Computed values

freestanding (110)-oriented ZrO<sub>2</sub> thin film 4 cation layers thick, cut from the ferroelectric orthorhombic Pca2_1 phase, polar axis: c, adsorbates: none
functional: one-shot HSE06 on r²SCAN+rVV10 orbitals and geometries
remark: not checked against measurements; the k-mesh can miss a band edge
electron affinity measured from the bulk E<sub>C</sub> to the mean of the two surface vacuum levels: 1.27 eV

a free-standing (010) film of 6 cation layers cut from monoclinic (P21/c) Hf0.5Zr0.5O2, Hf and Zr in alternate planes, with 2 × (O replaced by 2 F) on each face per 27 Å² cell
functional: one-shot HSE06 on r²SCAN+rVV10 orbitals and geometries
remark: not checked against measurements; the k-mesh can miss a band edge
electron affinity measured from the bulk E<sub>C</sub> to the mean of the two surface vacuum levels: 4.34 eV

freestanding (001)-oriented monoclinic HfO<sub>2</sub> (P21/c) thin film with a thickness of 6 cation layers, after adsorption of 2 NH<sub>3</sub> per 26 Å² on each of the two surfaces
functional: HSE06 on r²SCAN+rVV10 geometries
remark: not checked against measurements; sensitive to the arrangement of H; the k-mesh can miss a band edge
electron affinity measured from the bulk E<sub>C</sub> to the mean of the two surface vacuum levels: -0.45 eV